With r2SCAN+D3(BJ)-ATM, we obtain for SrCaAuSb [I-4m2] an energy relative to the composition-weighted average of Sr2AuSb and Ca2AuSb in their Fm-3m forms of 15.61 meV per atom.